[r2SCAN meta-GGA] BaMo3Te3 (space group P63/m): magnetic moment = 0.00 μB per atom